First-principles data

compound  symmetry  functional  result
Pd3Tl2Se2  R-3m  r2SCAN  mean Bader charge (Pd) -0.05 e; mean Bader charge (Tl) 0.48 e; mean Bader charge (Se) -0.41 e
CsPu(AsO₄)₂  P3̄  r2SCAN  magnetic moment 0.25 μB/atom